{"compound": "CrMoN2", "space_group": "Cm", "system": "+2.4% biaxial strain in the (100) plane", "method": "PBEsol", "remark": "doubtful: the cells may differ in a second way, such as a distortion that only some of them made, so their differences needn't come from the stated change", "mean distance to the nearest neighbour [Å]": 2.034, "shortest distance from Mo to its first shell of neighbours [Å]": 2.079, "longest distance from Mo to its first shell of neighbours [Å]": 2.204}
{"compound": "S1 Se1 Ti1", "space_group": "C2/m, monoclinic", "system": "in the unit cell of HfSSe", "method": "PBE+D3(BJ)", "mean distance to the nearest neighbour [Å]": 2.512, "mean distance from the Ti site to its 6 nearest neighbours [Å]": 2.537}
{"compound": "As1 O5 V1", "space_group": "P-1, triclinic", "system": "under biaxial strain of +3% in the (001) plane, other dimensions fixed", "method": "PBE+D3(BJ)", "mean distance to the nearest neighbour [Å]": 1.681, "shortest distance from V to its first shell of neighbours [Å]": 1.562, "longest distance from V to its first shell of neighbours [Å]": 1.562}
{"compound": "Al2 Ga2 In1 P5", "space_group": "Cm, monoclinic", "system": "in the unit cell of InGa2Al2As5", "method": "r2SCAN", "mean distance to the nearest neighbour [Å]": 2.464, "mean distance from the P site to its 4 nearest neighbours [Å]": 2.494}
{"compound": "Bi1 Sb1 Sn1 Te4", "system": "two-dimensional (2D) nanosheet, ε_yy = +3%, other strain components zero, y in-plane and ⊥ shortest lattice vector", "method": "PBE", "mean distance to the nearest neighbour [Å]": 3.113, "height between the outermost atoms [Å]": 11.06, "shortest distance from Bi to its first shell of neighbours [Å]": 3.082, "longest distance from Bi to its first shell of neighbours [Å]": 3.309}
{"compound": "Ge1 N8 Si2 Sn3", "space_group": "Pm, monoclinic", "system": "under biaxial strain of +2% in the (001) plane, other dimensions fixed", "method": "PBE", "mean distance to the nearest neighbour [Å]": 1.870, "shortest distance from Si to its first shell of neighbours [Å]": 1.757, "longest distance from Si to its first shell of neighbours [Å]": 1.878}
{"compound": "Ge2 Mo1 Si2 W1", "space_group": "P4mm, tetragonal", "system": "ε = +1% along [110], all other strain components zero", "method": "PBE", "mean distance to the nearest neighbour [Å]": 2.644, "shortest distance from Si to its first shell of neighbours [Å]": 2.631, "longest distance from Si to its first shell of neighbours [Å]": 2.769}
{"compound": "AlAsO4", "space_group": "P3221", "system": "on the lattice of AlPO4", "method": "PBEsol", "mean distance to the nearest neighbour [Å]": 1.704}
{"compound": "ordered Hf0.75Ti0.25O2", "space_group": "Pmm2, orthorhombic", "system": "in the unit cell of Hf3SnO8", "method": "PBE", "mean distance to the nearest neighbour [Å]": 2.004, "mean distance from the Ti site to its 4 nearest neighbours [Å]": 1.952}
{"compound": "Mn2 Mo1 O7 Sn1", "space_group": "Cm, monoclinic", "system": "under biaxial strain of +2% in the (001) plane, other dimensions fixed", "method": "LDA", "mean distance to the nearest neighbour [Å]": 1.893, "shortest distance from Sn to its first shell of neighbours [Å]": 1.965, "longest distance from Sn to its first shell of neighbours [Å]": 2.279}
{"compound": "N1 Zr1", "space_group": "P-6m2, hexagonal", "system": "in the unit cell of NbN", "method": "PBE", "mean distance to the nearest neighbour [Å]": 2.231, "mean distance from the Zr site to its 6 nearest neighbours [Å]": 2.231}
{"compound": "VPtSe4", "system": "sheet", "method": "PBEsol", "mean distance to the nearest neighbour [Å]": 2.496, "height between the outermost atoms [Å]": 2.924, "lattice constant a [Å]": 3.486, "lattice constant b [Å]": 6.152, "mean distance from the V site to its 6 nearest neighbours [Å]": 2.499}
{"compound": "TiCr2NbO8", "space_group": "Cmmm", "system": "on the lattice of TiRu2NbO8", "method": "r2SCAN", "mean distance to the nearest neighbour [Å]": 1.969, "mean distance from the Cr site to its 6 nearest neighbours [Å]": 1.982}
{"compound": "Nb1 Re1 S4", "system": "two-dimensional (2D) nanosheet, biaxially strained in plane by +1.6%", "method": "PBE", "mean distance to the nearest neighbour [Å]": 2.421, "height between the outermost atoms [Å]": 3.161, "shortest distance from Nb to its first shell of neighbours [Å]": 2.464, "longest distance from Nb to its first shell of neighbours [Å]": 2.477}
{"compound": "Bi1 Ge1 S4 Sb1", "system": "two-dimensional (2D) nanosheet", "method": "PBE", "mean distance to the nearest neighbour [Å]": 2.554, "height between the outermost atoms [Å]": 9.775, "lattice constant a [Å]": 3.938, "lattice constant b [Å]": 7.169, "mean distance from the S site to its first shell of neighbours [Å]": 2.849}
{"compound": "As1 Ga1 In3 N3", "space_group": "P3m1, trigonal", "system": "+1.5% [0001]/[11-20] shear strain", "method": "PBEsol", "mean distance to the nearest neighbour [Å]": 2.186, "shortest distance from In to its first shell of neighbours [Å]": 2.134, "longest distance from In to its first shell of neighbours [Å]": 2.204}